1. Mg₂La₃In₄ intermetallic (C2/m), (110) slab, 9.0-Å-thick slab: r²SCAN E_vac − EF 3.17 eV
2. In₆Al₇ intermetallic (R3̄m): PBEsol (remark: without LO-TO splitting) highest phonon wavenumber at q = 0 (without LO–TO splitting) 343 cm^-1